Computed values

crystal & space group & method & net magnetic moment per magnetic atom with unconstrained spin directions [Bohr magnetons] \\
\hline
MnI2 & P-3m1 & r2SCAN+U+rVV10 & 0.00 \\